{"formula": "bulk ZnF2 crystal", "sg": "P42/mnm", "case": "etch reaction ZnF2(s) + 2 CH4(g) → Zn(CH3)2(g) + 2 HF(g)", "xc": "r2SCAN+rVV10", "overall reaction energy per atom removed [eV]": 4.65}
{"formula": "zirconium vacancy on the aluminum/zirconium-terminated (100) face of L1_2-ordered Zr3Al", "case": "surface reconstructed within the as-cleaved cell, lowest-energy structure found", "xc": "DFT (PBEsol)", "remark": "not checked against measurements", "effective formation energy, measured from the perfectly stoichiometric bulk crystal at 300 °C [eV]": 1.46}
{"formula": "diamond cubic elemental silicon", "sg": "Fd-3m, #227", "case": "Be substitutional, charge state -2, free-carrier scattering neglected, defect concentration 1 × 10²⁰ cm⁻³", "xc": "r2SCAN + T-matrix and Boltzmann transport", "remark": "this method missed its lab check on dopants that give free carriers", "κL at 200 K [W m-1 K-1]": 219, "κL at 400 K [W m-1 K-1]": 97.3, "κL at 600 K [W m-1 K-1]": 62.3}
{"formula": "reaction Ir(C2H4)2(acac)* → Ir(C2H4)(acac)* + C2H4* on Ir(211)", "case": "acac: acetylacetonate", "xc": "optB88-vdW//rev-vdW-DF2", "remark": "this method puts whole depositions too far uphill", "reaction energy for separately adsorbed reactants and products [eV]": -2.33}
{"formula": "reaction CF3CH=CF2(g) → CF2CHCF2(g) + F(g)", "case": "parent molecule: 1,1,3,3,3-pentafluoropropene", "xc": "r2SCAN-D4//ωB97X-D3(BJ)", "remark": "not checked against measurements", "BDE(0 K) [eV]": 4.79}
{"formula": "wurtzite AlN with Cr on 8.33% of the cation sites", "case": "stress-free, one quasi-random Al44Cr4N48 cell, uniform polarization reversal through the layered hexagonal structure", "xc": "r2SCAN+rVV10", "remark": "not checked against measurements; an electronic state is unsure", "activation barrier for ferroelectric switching [meV per formula unit]": 160.7, "energy difference between the reversed and initial states at fixed dopant positions [meV per formula unit]": -0.1, "c-axis spontaneous polarization, half the polarization change on switching [μC/cm2]": 130.3}
{"formula": "gaseous Sn(SH)", "case": "name: (sulfanyl)tin", "xc": "binary-encounter-Bethe (BEB) theory on Hartree-Fock orbitals with an ωB97M-V threshold", "remark": "not checked against measurements", "Maxwell-averaged electron ionisation rate coefficient ⟨σv⟩ at Te = 2 eV [m³/s]": 1.1e-15, "Maxwell-averaged electron ionisation rate coefficient ⟨σv⟩ at Te = 3 eV [m³/s]": 5.8e-15, "Maxwell-averaged electron ionisation rate coefficient ⟨σv⟩ at Te = 5 eV [m³/s]": 2.5e-14, "Maxwell-averaged electron ionisation rate coefficient ⟨σv⟩ at Te = 10 eV [m³/s]": 9.4e-14}
{"formula": "clean TiN(100) surface", "case": "ordered monolayer of the carboxylic acid C5H10O2 (R-COOH → RCOO* + ½ H2, R = butyl), coverage 4.48 molecules nm⁻², 2 per surface cell", "xc": "rev-vdW-DF2", "remark": "this kind of calculation missed its lab check; such tilts were far too large", "mean tilt angle θ of the tails relative to the surface normal [degrees]": 44}
{"formula": "Al2O3(0001) (α phase, clean surface)", "case": "C atom (in CH3; bonded to 3 H, and to Al of the surface) of reacted ZnMe2 (split into CH3Zn (on O) and CH3 (on Al)), at a coverage of 0.73/nm²", "xc": "r2SCAN+rVV10", "remark": "other products may be lower", "shortest C-H bond distance [Å]": 1.09, "max. C-H bond distance [Å]": 1.10, "adsorbate–surface C–Al bond length [Å]": 1.96, "vertical position with respect to the top non-H surface atom prior to adsorption [Å]": 2.5}
{"formula": "α-quartz silicon(IV) oxide", "sg": "P3_221, #154", "case": "vanadium replacing Si, global-minimum configuration found for each charge state", "xc": "DD-r2SCAN", "remark": "not checked against measurements", "(0/−) CTL above the VBM [eV]": 5.97, "∂(ε(0/-1) − E_VBM)/∂P [meV/GPa]": 36, "d(EC − ET)/dp, 0/-1 level [meV/GPa]": 93}
{"formula": "a-InGaO (In:Ga = 2:1)", "case": "In atom (bonded to 5 O; 3.54 Å from the defect) at an O vacancy (charge +2; the missing O was bonded to 1 In and 2 Ga; nearest metals Ga at 2.1 Å, In at 2.4 Å, Ga at 2.6 Å, In at 3.3 Å and In at 3.3 Å)", "xc": "HSE06 on r2SCAN geometries", "remark": "such values missed their lab check, which had only other elements; a learned potential made the glass", "¹¹⁵In C_Q [MHz]": 223}
{"formula": "elementary step HF* + O* ⟶ OH* + F* on O-precovered Mo(110) at 6.2 O per nm²", "case": "supercell area of 1.12 nm²", "xc": "rev-vdW-DF2", "remark": "this method missed its lab check on clean surfaces' barriers", "activation energy Ea (reference: reactants adsorbed separately) [eV]": 0.09, "reverse Ea relative to isolated adsorbed products [eV]": 0.72, "ΔETS relative to the clean surface (gas-phase reference for both) [eV]": 0.28}